Computed values

BeZnSe2 [Pm] | HSE06 | energy relative to the Cm order: 9.119 meV/atom
Cu3AsS3Se [Ama2] | HSE06 (remark: doubtful: it includes the strain energy of another functional's geometry) | energy relative to the Cm order: 4.025 meV/atom
CuCdGaS₃ [Cc, monoclinic], ordered P1 structure with 71% unlike-atom pairs | r2SCAN+D3(BJ) | energy relative to the Cm order: 1.679 meV/atom
Ag2HgSnS3Se [P1] | HSE06 (remark: doubtful: it includes the strain energy of another functional's geometry) | energy relative to the Cm order: -5.987 meV/atom
MgHgSe2 [Cm] | PET-OMAD-S (machine-learned potential) | energy relative to the Cm order: -0.308 meV/atom
In₂AlGa₃Se₆ [P1, triclinic], P1 site ordering | LDA (remark: doubtful: it includes the strain energy of another functional's geometry) | energy relative to the Cm order: 0.768 meV/atom
HfZrS₂Se₂ [Pm, monoclinic] | rVV10 | energy relative to the Cm order: 0.018 meV/atom
Ba2Sr2SnS5 [P1], P1 order with 44% unlike pairs | PBEsol (remark: doubtful: the cells may differ in a second way, such as a distortion that only some of them made, so their differences needn't come from the stated change) | energy relative to the Cm order: -10.38 meV/atom
Ge₄SeS₃ [Pm, monoclinic], ordered Pm structure with 33% unlike-atom pairs | rev-vdW-DF2 | energy relative to the Cm order: -0.039 meV/atom
In₂AsP [Pmc2₁, orthorhombic] | PBEsol+D3(BJ) (remark: doubtful: it includes the strain energy of another functional's geometry) | energy relative to the Cm order: -2.209 meV/atom
HfZr₃Si₈ [P-1, triclinic] | LDA (remark: doubtful: it includes the strain energy of another functional's geometry) | energy relative to the Cm order: 0.136 meV/atom
Sn₂S₃Se [Pm, monoclinic] | LDA | energy relative to the Cm order: -0.223 meV/atom
CaZn₃O₄ [Cm, monoclinic], ordered P1 structure with 46% unlike-atom pairs | PBEsol (remark: doubtful: a label or description may not fit the structure that was computed) | energy relative to the Cm order: -21.24 meV/atom
CaMgAg₃AuIn₂ [R3m, rhombohedral], ordered R3m structure with 50% unlike-atom pairs | PBEsol (remark: doubtful: the cells may differ in a second way, such as a distortion that only some of them made, so their differences needn't come from the stated change) | energy relative to the Cm order: -9.107 meV/atom
Sn₃Ge₃SeS₃Te₂ [P1, triclinic], ordered P1 structure with 50% unlike-atom pairs | PBEsol (remark: doubtful: the cells may differ in a second way, such as a distortion that only some of them made, so their differences needn't come from the stated change) | energy relative to the Cm order: -0.258 meV/atom
Ge₂Bi₂Te₅ [P1, triclinic], ordered P1 structure with 61% unlike-atom pairs | LDA (remark: doubtful: it includes the strain energy of another functional's geometry) | energy relative to the Cm order: -2.502 meV/atom
LuPd₃Au [P1, triclinic], ordered P1 structure with 39% unlike-atom pairs | PET-OMAD-S (machine-learned potential) | energy relative to the Cm order: 7.400 meV/atom
Ga₄SeS₃ [C2/m, monoclinic], ordered C2/m structure with 50% unlike-atom pairs | revM06 (remark: doubtful: it includes the strain energy of another functional's geometry) | energy relative to the Cm order: -1.719 meV/atom
AgGaSeSO₈ [C2/m, monoclinic], ordered C2/m structure with 100% unlike-atom pairs | SCAN (remark: doubtful: it includes the strain energy of another functional's geometry) | energy relative to the Cm order: -1.976 meV/atom
AuZnInSe₃ [Cc, monoclinic], ordered P1 structure with 71% unlike-atom pairs | HSE06 (remark: doubtful: it includes the strain energy of another functional's geometry) | energy relative to the Cm order: -1.445 meV/atom